Task: estimate the r2SCAN+U result for CaV$_{2}$O$_{4}$ (No. 14).
Answer: electron density of states mass 13 m_e, effective density of conduction states at 300 K 1.1e+21 per cm³, distance to the next conduction band of its spin 0.00 eV, hole mass 9.9 m_e, hole density of states mass 11 m_e and effective density of valence states at 300 K 8.8e+20 per cm³

Task: estimate the r2SCAN result for Fr$_{2}$RbAgF$_{6}$ (No. 225).
Answer: electron density of states mass 34 m_e, effective density of conduction states at 300 K 4.9e+21 per cm³, distance to the next conduction band of its spin 0.00 eV, hole density of states mass 39 m_e, effective density of valence states at 300 K 6e+21 per cm³ and distance to the next valence band of its spin 0.00 eV

Q: What does r2SCAN+rVV10 give for Cs$_{2}$PbBr$_{6}$ (No. 225)?
A: The electron density of states mass is 0.25 m_e, the effective density of conduction states at 300 K is 3.2e+18 per cm³, the hole mass is 1.7 m_e, the hole density of states mass is 6.4 m_e, the effective density of valence states at 300 K is 4.1e+20 per cm³ and the distance to the next valence band is 0.00 eV.

Task: estimate the r2SCAN+rVV10 result for Fr$_{3}$Ca$_{2}$I$_{2}$Br$_{5}$ (No. 139).
Answer: electron density of states mass 0.31 m_e, effective density of conduction states at 300 K 4.4e+18 per cm³, distance to the next conduction band 0.12 eV, hole mass 3.2 m_e, hole density of states mass 7.5 m_e and effective density of valence states at 300 K 5.2e+20 per cm³

Q: What does r2SCAN give for Na$_{3}$AlV$_{2}$O$_{8}$ (No. 164)?
A: The electron density of states mass is 16 m_e, the effective density of conduction states at 300 K is 1.7e+21 per cm³, the distance to the next conduction band is 0.00 eV, the hole mass is 2.6 m_e, the hole density of states mass is 6.1 m_e and the effective density of valence states at 300 K is 3.8e+20 per cm³.

Task: estimate the r2SCAN result for EuB$_{2}$O$_{4}$Cl (No. 2).
Answer: electron density of states mass 13 m_e, effective density of conduction states at 300 K 1.2e+21 per cm³, distance to the next conduction band of its spin 0.00 eV, distance to the conduction bottom of the other spin 4.07 eV, hole mass 5.3 m_e and hole density of states mass 6.6 m_e

Task: estimate the r2SCAN+U+rVV10 result for CsYCoCl$_{6}$ (No. 5).
Answer: electron density of states mass 11 m_e, effective density of conduction states at 300 K 9.7e+20 per cm³, distance to the next conduction band of its spin 0.61 eV, distance to the conduction bottom of the other spin 1.60 eV, hole mass 8.5 m_e and hole density of states mass 6.5 m_e

Q: What does r2SCAN give for hexagonal La(OH)$_{3}$?
A: The electron density of states mass is 0.63 m_e, the effective density of conduction states at 300 K is 1.3e+19 per cm³, the distance to the next conduction band is 1.14 eV, the hole mass is 1.3 m_e, the hole density of states mass is 1.4 m_e and the effective density of valence states at 300 K is 4.3e+19 per cm³.